We ran HSE06-D3(BJ)//r2SCAN+rVV10 on the etch step (*Si)SiF3 + HF(g) → *SiH + SiF4(g) (HF breaking the last Si-Si back bond; once the site has reacted with 2 HF) on Si(111), with one H on each top Si atom (1.15 nm² cell) (remark: not checked against measurements) and found that its initial-state adsorption energy E_ads (negative values indicate binding) is -0.21 eV, its energy of the separated products relative to the separated reactants is -1.55 eV, its reaction energy with products still adsorbed, relative to the separated reactants is -1.86 eV and its desorption energy of the product molecule is 0.31 eV.

We ran ωB97M-V//r2SCAN+rVV10 with a CCSD(T) cluster correction on the etch step (*O)2SiF(OH) + HF(g) → (*O)SiF2(OH) + *OH (HF breaking the Si-O back bond) on α-quartz SiO2(0001) with 9.7 geminal silanols per nm² (1.44 nm² cell) (remark: not checked against measurements) and found that its initial-state adsorption energy E_ads (negative values indicate binding) is -0.46 eV and its reaction energy from the separated reactants to the product is -0.03 eV.